SevenNet-l3i5 (machine-learned potential) predicts that ScBN2 [R3m] (at 1.5 GPa) has a volume of 10.0 Å³/atom.